Compound  Space group  System  Functional  Remark  Result
MoC  P-6m2  dissolved Rh, rich limits set by the pure elements or spontaneous vacancies, ignoring other compounds  PBEsol on r2SCAN geometries  the same calculation in r2SCAN missed its lab check  equilibrium activation energy for diffusion by the Mo vacancy mechanism, relative to its most stable site (Mo-rich limit) 9.33 eV; equilibrium activation energy for diffusion by the Mo vacancy mechanism, relative to its most stable site (C-rich limit) 8.88 eV
tetragonal MoSi₂ (moly disilicide)  No. 139  solute Re atoms, Δμi ≤ 0 and vacancy E_f ≥ 0 as the only bounds on the rich limits, no limits from other compounds  optB86b-vdW on r2SCAN geometries  the same calculation in r2SCAN missed its lab check; may not be converged with the cell's size; this route is in doubt  equilibrium activation energy for diffusion by the Mo vacancy mechanism, relative to its most stable site (Mo-rich limit) 9.54 eV; equilibrium activation energy for diffusion by the Mo vacancy mechanism, relative to its most stable site (Si-rich limit) 8.16 eV
MoN  Pnma  dissolved Nb, rich limits set by the pure elements or spontaneous vacancies, ignoring other compounds  DFT (r2SCAN)  this method missed its lab check; the perfect host can distort, which makes this less sure; this route is in doubt  equilibrium activation energy for diffusion by the Mo vacancy mechanism, relative to its most stable site (Mo-rich limit) 3.69 eV; equilibrium activation energy for diffusion by the Mo vacancy mechanism, relative to its most stable site (N-rich limit) 2.67 eV